r²SCAN + Boltzmann transport with a constant mean free path run on Ir3Ge7-type trimolybdenum heptaantimonide, relaxed using the r2SCAN functional (remark: this method missed its lab check; the bands' parts of the mean Hall coefficient nearly cancel, so unequal scattering could change even its sign) finished: 295 K Hall concentration (unsigned, from the mean Hall coefficient) = 5.27 ×10²² cm⁻³, Hall mobility per nanometre of carrier mean free path (T = 295 K) = 0.522 cm²/Vs
PBEsol + defect scattering theory run on Al1 Au1 (space group P2_1/m), aluminum on the gold site (AlAu), Au site at Wyckoff position 2e, nearest neighbor is Al at 2.61 Å, cell angle β = 92° (remark: not checked against measurements) finished: direction-averaged residual resistivity per atomic percent in the dilute limit = 7.25 μΩ cm per at.%
ωB97M-V/SMD//B3LYP-D4 run on the second transition state in the aqueous cleavage of the Si-O bond of Si(OH)3-OH by HF2⁻ with NH4⁺, 3 further explicit waters, etchant at 1 mol/L, its parts already together, associative path; at this point: H transfer finished: Wiberg bond index of the Si–O bond to the leaving group = 0.48, IAO-derived charge of the silicon center = 1.92 e, partial charge on the leaving oxygen from intrinsic atomic orbital analysis = -0.81 e
r²SCAN+rVV10 run on Si(110) at 1 ML H coverage (one H on every top-layer Si), SiH3Cl adsorbed, simulation cell cross-section 1.25 nm² finished: adsorption-induced dipole moment per cell, positive if its positive end points away from the surface = 0.04 e Å, shift in the adsorption energy due to zero-point vibrations = 0.02 eV, entropy change upon adsorption within the harmonic approximation, T = 250 °C, p = 1 bar = -124 J/(mol K)
r²SCAN with HSE06 band edges run on WO3 (tungstic oxide) (space group P2_1/c), carbon-for-tungsten substitution (CW), under the most favourable growth conditions for the dopant, Δμ_C = -1.89 eV and Δμ_W = -5.96 eV relative to the elemental phases (remark: not checked against measurements) finished: E_form at the VBM (q = +2) = 0.48 eV, E_form at the VBM (q = +1) = 3.10 eV, E_form at the VBM (q = -1) = 6.11 eV, E_form at the VBM (q = -2) = 7.23 eV, formation energy ΔE_f with the Fermi level at the center of the bandgap = 3.58 eV
transition-state theory on r²SCAN-D4//PBE0-D3(BJ) run on the gas-phase reaction Ti(NHMe)(NMe2)3 → TiH(NMe2)3 + HN=CH2 (remark: not checked against measurements) finished: log10 of the high-pressure-limit unimolecular rate constant k∞ in s⁻¹ at 200 °C = -11.1, log10 of the high-pressure-limit unimolecular rate constant k∞ in s⁻¹ at 300 °C = -6.9, log10 of the high-pressure-limit unimolecular rate constant k∞ in s⁻¹ at 400 °C = -3.9
RPBE run on individual copper adatom on a two-monolayer pseudomorphic molybdenum film on Ta(110) (remark: not checked against measurements; the added element's arrangement is assumed) finished: E_a for hopping along the fast-diffusion direction = 0.256 eV
ωB97M-V//ωB97X-D3(BJ) run on gas-phase dissociation AlH2(NMe2)⁻ → AlH2⁻ + NMe2 (remark: not checked against measurements; the ion is at best metastable) finished: energy of dissociation at 0 K = 2.87 eV
r²SCAN run on amorphous InGaZnO4 (cooled at 270 K/ps), O atom (bonded to 2 In and 1 Zn; to 3 In and 2 Zn without the defect; 3.19 Å from the defect) at an O vacancy (charge +2; the missing O was bonded to 3 In and 1 Zn; nearest metals In at 1.8 Å, Zn at 2.2 Å, In at 2.4 Å, In at 2.6 Å and Zn at 3.3 Å) (remark: not checked against measurements; a learned potential made the glass; includes a lasting rearrangement of the glass; without the cell's charged background, about 0.2 eV higher per unit of positive charge; with the core hole its sign may differ) finished: initial-state O 1s core-level binding energy shift relative to the O average in the defect-free film = -0.69 eV, initial-state O 1s core-level binding energy shift relative to the same atom in the defect-free structure = -0.43 eV
optB88-vdW//rev-vdW-DF2 run on Ta(CH3)3(NH2)Cl2(ads) on nitrogen-terminated ε-TaN(10-11) (remark: the same calculation in rev-vdW-DF2 missed its lab check; a bond is so stretched that an adsorbate may be little more than its pieces; a pose with a barely broken bond is lower; some starts fell apart, so it may be short-lived) finished: formation energy E_f with respect to solid tantalum and gaseous CH4, HCl, NH3 and H2 = -2.58 eV
LDA run on wurtzite GaN with Gd on 8.33% of the cation sites, (0001) film at -1% biaxial strain, one quasi-random Ga44Gd4N48 cell (remark: not checked against measurements) finished: ε_⊥(0) relative to c at fixed strain = 10.18, static k value along c at fixed strain = 11.58
r²SCAN+rVV10//rev-vdW-DF2 run on dissociation of adsorbed SiH3I into adsorbed SiH3 and I on the Si/Ti-terminated Ti5Si3(0001) surface (remark: the same calculation in rev-vdW-DF2 missed its lab check; run without spin, with rev-vdW-DF2's change with spin added; the program warned about an electronic state; an adsorbate has partly split; it probably has a faster way to split) finished: E_a from the adsorbed reactant = 0.50 eV
r²SCAN+rVV10 on r²SCAN geometries run on interstitial Na atom in sp²-bonded a-BN, charge: +1, configurational average over supercells (remark: not checked against measurements; the glass is a bond-switching model) finished: effective migration barrier over 10 Å, measured from the lowest site = 1.60 eV
r²SCAN-D4//ωB97X-D3(BJ) run on gaseous Ir(NH2)2⁻, singlet, anion of: diamidoiridium finished: singlet–triplet splitting ΔE_ST (triplet minus singlet, no ZPE) = 0.40 eV
RPBE//rev-vdW-DF2 run on the reaction cyclo[C(CC)CCHCHCH]* → cyclo[CCCHCHCH]* + C2* on Al/Ir-terminated IrAl(110) (remark: not checked against measurements) finished: ΔE_r (each adsorbed species calculated separately) = 0.25 eV
RPBE//rev-vdW-DF2 run on reaction Ir(acac)3* → Ir(CH3C(O)CC(CH3)O)(acac)2* + H* on Ir(111) precovered with 5.0 O per nm², 1.61 nm² cell, acac: acetylacetonate (remark: any barrier to entering the layer is left out) finished: TS energy vs. gas-phase reactant = 3.14 eV
LDA run on lithium- and indium-codoped wurtzite ZnO, with 16.7% and 16.7% of cation sites occupied, respectively, σ = 0, single SQS configuration, Zn32Li8In8O48 (remark: not checked against measurements; the gap is narrow, which makes responses unsure) finished: ε_⊥(0) relative to c at fixed strain = 10.82, static k value along c at fixed strain = 13.78
RPBE//rev-vdW-DF2 run on *SiOH → *OH + *Si over Mo(110) finished: E_a from the adsorbed reactant = 1.10 eV
transition-state theory on optB88-vdW//r²SCAN+rVV10 run on non-crystalline Si3N4 with 4.3 surface NH2 and 4.3 surface NH per square nanometer, reaction N-H* + HfCp(NMe2)3 → N-Hf(C5H5)(NMe2)2* + HNMe2 (HfCp(NMe2)3 = (cyclopentadienyl)tris(dimethylamido)hafnium) at a full inhibitor layer of trichloro(propyl)silane (bound by Si(nPr)Cl3 + H* → SiC3H7Cl2* + HCl; 2.6 per nm²), less one molecule per cell,, 1.16 nm² supercell, gas pressure 10 Pa (remark: not checked against measurements; its edge-sharing tetrahedra may be unusually reactive; one patch of a glass that a learned potential made; the slab has a lower form; with estimated vibrations) finished: activation energy for reaction out of the adsorbed state from the Arrhenius equation at 250 °C = 1.90 eV, common logarithm of the forward reaction rate coefficient (per second, from the adsorbed state) at 250 °C = -10.0, log k_b (base 10, backward reaction, s⁻¹) at 250 °C = 10.7, log10 of the reaction probability at 250 °C = -20.7
LDA run on 4-layer stack of InSe in AbbA BccB AbbA BaaB stacking, stacking listed bottom to top, anions in uppercase (remark: not checked against measurements) finished: vertical distance between the adjacent surface atomic planes of layers 1 and 2, counted from the bottom = 2.866 Å, vertical distance between the adjacent surface atomic planes of layers 2 and 3, counted from the bottom = 2.870 Å, vertical distance between the adjacent surface atomic planes of layers 3 and 4, counted from the bottom = 2.951 Å
TASK run on interstitial-type O defect near the boundary of non-crystalline Al2O3 on non-crystalline InGaZnO4, 5.3 Å into the amorphous InGaZnO4 from interface 2, bonded to 1 Ga + 1 O + 1 Zn at charge +2, bonded to 1 Ga + 2 In at charge -2 (remark: one site in one model; one charge is only metastable; the glass itself may hold the carrier; the defect moves or rebonds away from this site; its depth differs with its charge; the same calculation in HSE06 missed its lab check) finished: E(+2/+1) − E_V, with E_V of amorphous InGaZnO4 = -0.21 eV
HSE06 on r²SCAN geometries run on an extra Ga atom in organosilicate glass (SiCOH) with CH2 as a quarter of its bridges, charge 0, mean over cells' lowest sites (remark: not checked against measurements; the glass is a bond-switching model) finished: insertion energy relative to an isolated Ga atom = -0.18 eV
rev-vdW-DF2//r²SCAN+rVV10 run on clean Si0.75Ge0.25(001)-2×1, strained to the lattice of Si (−1.0%), reaction BH3(g) → BH2* + H* (dissociative adsorption) at the two atoms of one dimer (bare Si and bare Si), 2.36 nm² cell (remark: r2SCAN+rVV10 missed its lab check on barriers; one random arrangement of the alloy) finished: activation barrier relative to the adsorbed state = 0.09 eV, transition-state energy relative to the separated reactants = -1.83 eV, reverse barrier = 0.03 eV
LDA on PBEsol geometries run on Al3Zr (zirconium trialuminide) (space group I4/mmm), randomly distributed O interstitials, Al3Zr-type structure, defect concentration 2.9 per 100 sites of the host lattice finished: electronic density of states at the Fermi energy, N(E_F) = 0.29 states/(eV atom)
transition-state theory on optB88-vdW//r²SCAN+rVV10 run on bare Ru(0001), reaction SiH4 → SiH3* + H*, 1.01 nm² cell, gas at 10 Pa (remark: r2SCAN+rVV10 missed its lab check on sticking probabilities; a lower, reacted state exists; an upper limit; no saddle was found; other bonds change too) finished: log10 of the net rate per site in s⁻¹ at 150 °C, ignoring competing reactions = 4.7, log10 of the net rate per site in s⁻¹ at 250 °C, ignoring competing reactions = 4.6, log10 of the net rate per site in s⁻¹ at 350 °C, ignoring competing reactions = 4.6, log10 of the net rate per site in s⁻¹ at 450 °C, ignoring competing reactions = 4.5
HSE06 on r²SCAN+rVV10 geometries run on antipolar Pbca Hf0.5Zr0.5O2 co-doped with 12.5% Al and 6.25% Ti on the cation sublattice and charge-compensated by 3.12% vacancies on the O sublattice, σ = 0, single SQS configuration, Hf13Zr13Al4Ti2O62 (remark: not checked against measurements) finished: theoretical band-gap energy (counting any defect levels) = 4.43 eV
B2GP-PLYP-D3(BJ)//ωB97X-D3(BJ) run on gas-phase dissociation TiCl3(OPh) → TiCl3 + OPh (remark: not checked against measurements; spin-contaminated) finished: bond strength (BDE, 0 K) = 3.70 eV
transition-state theory on ωB97M(2)//PBE0-D3(BJ) run on gas-phase reaction In(NEtMe) → InH + MeN=CHMe (remark: not checked against measurements; the saddle lies below the separated products) finished: log10 of the high-pressure-limit unimolecular rate constant k∞ in s⁻¹ at 200 °C = -0.3, log10 of the high-pressure-limit unimolecular rate constant k∞ in s⁻¹ at 300 °C = 2.2, log10 of the high-pressure-limit unimolecular rate constant k∞ in s⁻¹ at 400 °C = 4.0
r²SCAN+rVV10 run on Mg:ZrO2 in the antipolar Pbca phase, 3.12 cation% Mg, with compensating V_O on 1.56% of O sites, coherent with the (111) plane of the polar phase at -3% biaxial strain, in its own most stable orientation, one SQS supercell (Zr31MgO63) (remark: not checked against measurements) finished: shortest lattice parameter of the pseudocubic cell = 4.989 Å, b_pc (a_pc ≤ b_pc ≤ c_pc) = 5.046 Å, longest pseudocubic lattice constant = 5.195 Å
ωB97M-V//ωB97X-D3(BJ) run on the gas-phase ion-pair formation e⁻ + ZrCl3(OPh) → ZrCl3⁺ + OPh⁻ + e⁻ (remark: not checked against measurements) finished: thermodynamic threshold energy at 0 K = 9.87 eV
transition-state theory on r²SCAN+rVV10 run on bare Pt(111), (dimethylamino)trimethylsilane adsorbed, 1.07 nm² cell (remark: its electronic state is in doubt) finished: activation energy of non-dissociative desorption at 250 °C (Arrhenius) = 1.48 eV, log10(ν_des / s⁻¹) for desorption of the intact molecule at 250 °C = 18.6, log10 of the rate coefficient for molecular desorption in s⁻¹ at 150 °C = 1.0, log10 of the rate coefficient for molecular desorption in s⁻¹ at 250 °C = 4.4, log10 of the rate coefficient for molecular desorption in s⁻¹ at 350 °C = 6.6, log10 of the rate coefficient for molecular desorption in s⁻¹ at 450 °C = 8.3
PBEsol on rescaled r²SCAN geometries run on Mo2N (dimolybdenum nitride) (space group I4_1/amd), unsupported (100) film with a thickness of 0.64 nm, made, [001] transport, 3 ML slab, 300 K (remark: not checked against measurements) finished: G_ball/W (ΔE_F = -0.2 eV) = 3.88 G₀/nm, G_ball/W (ΔE_F = -0.1 eV) = 4.07 G₀/nm, G_ball/W (ΔE_F = +0.1 eV) = 3.64 G₀/nm, G_ball/W (ΔE_F = +0.2 eV) = 5.60 G₀/nm